| formula | space group | method | bulk modulus [GPa] | experiment |
|---|---|---|---|---|
| orthorhombic Ca₄N₂S | Pnma, no. 62 | r²SCAN+rVV10 | 74 | - |
| GeSi7 | P1 | DFT-r2SCAN | 94 | - |
| tetragonal copper indium ditelluride | I-42d, no. 122 | r²SCAN+rVV10 | 52 | bulk modulus 45.4 GPa (chalcopyrite) |
| monoclinic TeSe₅ | C2, no. 5 | r²SCAN+rVV10 | 22 | - |
| orthorhombic MgTi₄N₅ | Immm, no. 71 | DFT-r2SCAN | 269 | - |
| LiMn2(PO4)2·2H2O | P1 | r²SCAN+U | 65 | - |
| monoclinic ordered TiGe₀.₅Si₀.₅ | P2₁/m, no. 11 | DFT-r2SCAN | 145 | - |
| rhombohedral LaGaSe₂ | R-3m, no. 166 | r²SCAN+rVV10 | 40 | - |